Computed values

hybrid DFT (HSE06) run on defect of charge +2 consisting of holes self-trapped as a peroxide in amorphous InGaZnO4 obtained by cooling at 3 kelvin per picosecond, on atoms within a few Å of an O site at the top of the valence band, originally bonded to Zn at 1.86 Å, In at 2.03 Å, In at 2.10 Å (remark: a learned potential made the glass; not checked against measurements, and a related check on crystals missed; a single hole may be bound too weakly; one site in one model) finished: correlation energy U = -1.28 eV